[r2SCAN] Nb4 Ta3 W2 [C2/m]: reflectance (450 nm) = 51 %, reflectance (550 nm) = 53 %, reflectance (633 nm) = 54 %, reflectance (650 nm) = 54 %
[r2SCAN] NiAuAl2 [P4/mmm]: reflectance (450 nm) = 65 %, reflectance (550 nm) = 62 %, reflectance (633 nm) = 63 %, reflectance (650 nm) = 63 %
[r2SCAN] La2 Pd3 Si2 [C2/m]: reflectance (450 nm) = 47 %, reflectance (550 nm) = 48 %, reflectance (633 nm) = 53 %, reflectance (650 nm) = 54 %
[r2SCAN] Au1 Mn1 Zn2 [Fm-3m]: reflectance (450 nm) = 37 %, reflectance (550 nm) = 39 %, reflectance (633 nm) = 65 %, reflectance (650 nm) = 67 %
[r2SCAN] Ge4 Ni7 [Imm2]: reflectance (450 nm) = 39 %, reflectance (550 nm) = 48 %, reflectance (633 nm) = 54 %, reflectance (650 nm) = 55 %
[r2SCAN] Cu1 Pt5 Rh4 [P4/mmm]: reflectance (450 nm) = 72 %, reflectance (550 nm) = 76 %, reflectance (633 nm) = 78 %, reflectance (650 nm) = 78 %
[r2SCAN] ErPdAl [Pnma]: reflectance (450 nm) = 56 %, reflectance (550 nm) = 60 %, reflectance (633 nm) = 59 %, reflectance (650 nm) = 60 %
[r2SCAN] Bi1 In2 Sn4 [Cmmm]: reflectance (450 nm) = 85 %, reflectance (550 nm) = 83 %, reflectance (633 nm) = 85 %, reflectance (650 nm) = 85 %